## HfZr$_2$N$_3$ (10$\bar{1}$0) surface (P$\bar{3}$m1), 11.2 Å thin film
r2SCAN meta-GGA results
N(E) within ~0.2 eV of E$_F$: 0.337 states/eV per atom

## ZnPS$_3$ (C2/m), two-dimensional (2D) nanosheet, layer number N = 1
r²SCAN+D3(BJ) results
ionization energy: 6.32 eV

## ordered Ge$_{0.25}$Si$_{0.75}$ (001) surface (P2/m), 13.4-Å-thick slab passivated with hydrogen
DFT (PBE) results
EA: 3.54 eV

## KCl (potassium chloride), (110) facet, 20.3 Å thin film
r2SCAN meta-GGA results
ionization energy: 6.07 eV
lab value: KCl (Fm-3m): ionisation energy 8.72 eV (photoelectric threshold)

## Mg$_2$CdZn$_3$O$_6$ (Cm), neutral vacancy on the O sublattice (site 6 of 6), 24-atom supercell, elemental reference states
PBE+D3(BJ) results
remark: doubtful: it includes the strain energy of another functional's geometry
formation energy: 4.49 eV

## FeOCl-type zirconium nitride iodide, two-dimensional (2D) nanosheet, 2L
CHGNet 0.3.0+D3(BJ) (machine-learned potential) results
energy of cleavage: 0.30 J/m2

## BiSbSeTe$_2$, neutral vacancy on the Te sublattice (next to 2 Bi and 1 Sb) in a sheet, supercell size: 20 atoms
r2SCAN meta-GGA results
remark: doubtful
ionization energy: 4.83 eV

## Cd$_6$SeS$_2$Te$_3$ (P31m)
Stillinger-Weber (force field) results
Voigt–Reuss–Hill shear modulus: 25.58 GPa
Young's modulus E in the Hill approximation: 65.24 GPa
frequency of the highest optical mode at Γ in the computed cell: 340.0 cm^-1
alloy formation enthalpy from the P3m1 parent compounds Cd$_2$STe and Cd$_2$SeTe: -0.590 meV atom⁻¹
ν$_H$: 0.275
polycrystalline longitudinal sound velocity: 3.837 km s⁻¹

## CaPd$_2$Ge$_2$ (I4/mmm), Ga incorporated on the Ge sublattice, 10% Ga doping
DFT (PBE) results
lattice parameter a: 4.362 angstrom
lattice constant c: 10.16 angstrom
average distance from the dopant site to its 5 nearest neighbors: 2.540 angstrom
volumetric strain based on volume per atom: 0.172 %

## WS$_2$ (tungsten disulfide), neutral vacancy on the W sublattice in a sheet, S-rich case, periodic cell with 36 atoms
DFT (PBEsol) results
formation energy: 4.33 eV

## SrAgCoAs$_2$ (100) surface (P4/nmm), 8.7 Å thin film
DFT (PBE) results
mean NN distance: 2.587 angstrom
slab thickness between the outermost nuclei: 6.728 angstrom
shortest nearest-neighbor distance: 2.292 angstrom

## orthorhombic CaCl2 (Pnnm), (001) surface, 10.3 Å film
rSCAN results
remark: doubtful: it includes the strain energy of another functional's geometry
surface energy γ: 0.46 J/m2

## Ga2Ta3 (P4/mbm), (100) surface, 13.7 Å film
optB88-vdW results
work function: 4.21 eV

## epsilon-Cu$_3$Sn (Pmmn)
DFT (PBEsol) results
formation energy per atom: -0.02 eV per atom
lab value: formation enthalpy -32.8 kJ/mol (orthorhombic Cu3Ti type)

## Ca$_2$Ti$_2$O$_5$S (Amm2)
SevenNet-0 (machine-learned potential) results
frequency of the highest optical mode at Γ in the computed cell: 813.8 cm^-1

## rock-salt cesium fluoride, K incorporated on the Cs sublattice, 1 out of 16
PET-OMat-S (machine-learned potential) results
substitution energy E$_{sub}$: 0.05 eV